Simulation summary

Crystal	Space group	Theory	Result
Fr3Cm(PO4)2	P-3m1	r²SCAN shifted to the HSE06 gap	index of refraction at 589 nm for light polarized perpendicular to the c-axis 1.74; RI at 589 nm (along c) 1.71
Hf3TiSe8	R-3m	r²SCAN+rVV10 shifted to the HSE06 gap	index of refraction at 589 nm for light polarized perpendicular to the c-axis 4.89; RI at 589 nm (along c) 3.44
Cs2KReO4	#82	r²SCAN shifted to the HSE06 gap	index of refraction at 589 nm for light polarized perpendicular to the c-axis 1.95; RI at 589 nm (along c) 1.89
N3SO2F	Cc	r²SCAN+rVV10 shifted to the HSE06 gap	index of refraction at 589 nm almost perpendicular to the ab-plane 1.49; refractive index for 589 nm light polarised parallel to the b-axis 1.62; refractive index at 589 nm in a direction 9° from the a axis 1.89
KCuMnS2	#67	r²SCAN shifted to the HSE06 gap	n (E ∥ a, λ = 589 nm) 2.49; refractive index for 589 nm light polarised parallel to the b-axis 2.24; RI at 589 nm (along c) 2.38
InIBr4	C2/c	r²SCAN+rVV10 shifted to the HSE06 gap	refractive index for 589 nm light polarised parallel to the b-axis 1.86; RI at 589 nm (11° from the c axis) 1.87; refractive index at 589 nm in a direction 18° from the a axis 2.58
BiPO4 (bismuth phosphate)	#141	r²SCAN shifted to the HSE06 gap + SOC	index of refraction at 589 nm for light polarized perpendicular to the c-axis 2.01; RI at 589 nm (along c) 2.13
CrP4O12	#4	r²SCAN+U shifted to the HSE06 gap	index of refraction at 589 nm almost perpendicular to the ab-plane 0.50; refractive index for 589 nm light polarised parallel to the b-axis 1.08; refractive index at 589 nm in a direction 7° from the a axis 1.73